Calculations on the EI fragmentation BCl(NH2)2 + e⁻ → [NH2]⁺ + BCl(NH2) + 2e⁻ (gas phase) with PBE0-D3(BJ)//ωB97X-D3(BJ) (remark: not checked against measurements) yield a thermochemical onset at 0 K of 16.46 eV.

With r²SCAN-D4//ωB97X-D3(BJ), we obtain for the PdBr + O⁺ + 2e⁻ channel in the electron ionization of gas-phase PdOBr (remark: not checked against measurements) a thermochemical onset at 0 K of 16.89 eV.

With B2GP-PLYP-D3(BJ)//ωB97X-D3(BJ), we obtain for the gas-phase dissociative ionization e⁻ + SnMe3(OCH2CF3) → SnMe2(OCH2CF3)⁺ + CH3 + 2 e⁻ (remark: not checked against measurements) a thermochemical onset at 0 K of 9.43 eV.

With r²SCAN-D4//ωB97X-D3(BJ), we obtain for the gas-phase dissociative ionization e⁻ + Co(O2CH) → Co + O2CH⁺ (rearranged) + 2 e⁻ (remark: not checked against measurements) a thermochemical onset at 0 K of 11.47 eV.

Calculations on the gas-phase ion-pair formation e⁻ + SOCl → SCl⁺ + O⁻ + e⁻ with CCSD(T)//ωB97X-D3(BJ) (remark: not checked against measurements) yield a thermochemical onset at 0 K of 12.89 eV.

With ωB97M-V//ωB97X-D3(BJ), we obtain for the gas-phase ion-pair formation e⁻ + CoMe(CO)2 → CoMe(CO)⁻ + CO⁺ + e⁻ (remark: not checked against measurements; unsure, as CCSD(T) disagrees; spin-contaminated) a thermochemical onset at 0 K of 13.93 eV.

With B2GP-PLYP-D3(BJ)//ωB97X-D3(BJ), we obtain for the gas-phase electron-impact dissociative ionization e + InH(NH2) → In(NH2)⁺ + H + 2e (remark: not checked against measurements) a thermochemical onset at 0 K of 8.78 eV.

Calculations on the gas-phase dissociative electron attachment e⁻ + TeMeBr → TeBr⁻ + CH3 with PBE0-D3(BJ)//ωB97X-D3(BJ) (remark: not checked against measurements) yield a thermochemical onset at 0 K of -0.10 eV.

With ωB97M-V//ωB97X-D3(BJ), we obtain for the production of SH⁻ plus Zr(SH)2 by dissociative attachment of a free electron to vapor-phase Zr(SH)3 (remark: not checked against measurements; a ground state's spin is unsure) a thermochemical onset at 0 K of 1.73 eV.

Calculations on the gas-phase electron-impact dissociative ionization e + ZrCl2Br2 → ZrClBr2⁺ + Cl + 2e with PBE0-D3(BJ)//ωB97X-D3(BJ) (remark: not checked against measurements) yield a thermochemical onset at 0 K of 12.54 eV.

Calculations on the gas-phase dissociative ionization e⁻ + CH2=CF → CF + CH2⁺ + 2 e⁻ (parent molecule: 1-fluorovinyl radical) with CCSD(T)//ωB97X-D3(BJ) (remark: not checked against measurements) yield a thermochemical onset at 0 K of 15.63 eV.

With B2GP-PLYP-D3(BJ)//ωB97X-D3(BJ), we obtain for the gas-phase dissociative ionization e⁻ + TiOBr → TiO + Br⁺ + 2 e⁻ (remark: not checked against measurements) a thermochemical onset at 0 K of 15.67 eV.